DFT results

According to LDA, the point defect Si_In (site 2 of 3) in AgCa2In8 in P4/mmm, no. 123 (site fraction 1/32) has a density of states within about 0.4 eV of the Fermi level of 0.444 states/eV per atom.
At the HSEsol level, a neutral Sc vacancy (next to 1 As, 3 Bi and 2 P) in Sc4PAsBi2 in P2/m (32-atom cell) shows a density of states within about 0.4 eV of the Fermi level of 0.238 states/eV per atom.
At the PBEsol level, HfNbTa in P3m1, no. 156 shows a density of states within about 0.4 eV of the Fermi level of 1.263 states/eV per atom.
According to r²SCAN+SOC, a neutral Bi-on-Ba antisite in Ba2Mg4Sn3Bi in P-4m2 (30-atom cell) (remark: doubtful) has a density of states within about 0.4 eV of the Fermi level of 0.240 states/eV per atom.